Calculated properties

Calculations on Co17 La2 (R-3m, rhombohedral) with DFT-r2SCAN yield a density of states within about 0.4 eV of the Fermi level of 0.990 states/eV per atom, a spin polarisation near the Fermi level of -69.33 % and a largest spin moment on one atom of 1.826 μB. Calculations on Mn1 Ni2 Rh1 Se8 (C2/m, monoclinic) (at 2 GPa) with r2SCAN+rVV10 (remark: not the ground state) yield a density of states within about 0.4 eV of the Fermi level of 0.356 states/eV per atom, a spin polarisation near the Fermi level of 6.30 % and a largest spin moment on one atom of 3.273 μB.